First-principles data

When Mg4SSeTe2 in P-42m (+0.5% biaxial strain in the (001) plane) is calculated with PBEsol, the lattice parameter a is 6.161 Å, the lattice constant c is 6.025 Å, the crystallographic density Dx is 3.366 g/cm³, the mean NN distance is 2.576 Å, the shortest Mg nearest-neighbour distance is 2.499 Å and the maximum first-shell bond length around magnesium is 2.755 Å.